DFT results

orthorhombic ordered Cs0.5Rb1.5IrClBr5 in Pmm2 / GGA-PBEsol / volume: 30 Å³ per atom